Calculated properties

| crystal | system | functional | remark | result |
|---|---|---|---|---|
| reaction Ru(cymene)(chd)* → Ru(cyclo[C(C(CH3)2)CHCHC(CH3)CHCH])(chd)* + H* on Ru(0001) precovered with 10.1 H per nm² | 1.59 nm² cell, chd: 1,3-cyclohexadiene, cymene: p-cymene | optB88-vdW//rev-vdW-DF2 | the same calculation in rev-vdW-DF2 missed its lab check on clean surfaces' barriers; the search may have missed a lower arrangement of the layer | reaction barrier measured from the adsorbed reactant 0.42 eV; ΔΔE_TS (covered − clean, each vs. gas phase) 0.44 eV |
| CH3CH2CH2* → CH3CHCH2* + H* on Mo(321) | - | r2SCAN+rVV10//rev-vdW-DF2 | the same calculation in rev-vdW-DF2 missed its lab check | reaction barrier measured from the adsorbed reactant 0.16 eV |
| RhH(PF3)3* → Rh(PF3)3* + H* on Rh(111) | - | optB88-vdW//rev-vdW-DF2 | the same calculation in rev-vdW-DF2 missed its lab check | reaction barrier measured from the adsorbed reactant 0.00 eV |
| CH2OH* → CHOH* + H* on Ir(111) | - | optB88-vdW//rev-vdW-DF2 | the same calculation in rev-vdW-DF2 missed its lab check | reaction barrier measured from the adsorbed reactant 0.54 eV |